Calculated properties

## IrS₄ (P2₁/c)
r2SCAN+rVV10 results
theoretical energy gap including spin-orbit interaction: 0.00 eV

## Pd₅Cu₂Te (I4/mmm)
HSE06 results
theoretical energy gap including spin-orbit interaction: 0.00 eV

## Ba₃AcMn₂O₈ (Amm2)
r2SCAN+U results
theoretical energy gap including spin-orbit interaction: 0.00 eV

## PdPtCuSb (F4̄3m)
HSE06 results
theoretical energy gap including spin-orbit interaction: 0.00 eV

## Sr₂Pd₃SnAs₄ (P4̄m2)
HSE06 results
theoretical energy gap including spin-orbit interaction: 0.00 eV

## HfMn₅ (F4̄3m)
r²SCAN results
theoretical energy gap including spin-orbit interaction: 0.00 eV

## HfTi4Zn5 (P4/mmm)
r²SCAN results
theoretical energy gap including spin-orbit interaction: 0.00 eV

## LaPdAu₄ (F4̄3m)
r²SCAN results
theoretical energy gap including spin-orbit interaction: 0.00 eV

## GaBi2 (P6/mmm)
r2SCAN+rVV10 results
theoretical energy gap including spin-orbit interaction: 0.00 eV

## Ba₄RhAuCl₂ (P2/m)
r2SCAN+rVV10 results
theoretical energy gap including spin-orbit interaction: 0.00 eV

## CePt₂In₂ (P2₁/m)
r²SCAN results
theoretical energy gap including spin-orbit interaction: 0.00 eV

## H₂ICl₂ (C2/c)
r2SCAN+rVV10 results
theoretical energy gap including spin-orbit interaction: 0.00 eV

## Na₂Sc₂Bi₂O (I4/mmm)
r²SCAN results
theoretical energy gap including spin-orbit interaction: 0.00 eV

## Mg₈PdAu₂ (Immm)
r²SCAN results
theoretical energy gap including spin-orbit interaction: 0.00 eV

## Cr₂Co₃Ir₃ (Amm2)
r²SCAN results
theoretical energy gap including spin-orbit interaction: 0.00 eV

## CaNbIr₂Al (I4̄m2)
r²SCAN results
theoretical energy gap including spin-orbit interaction: 0.00 eV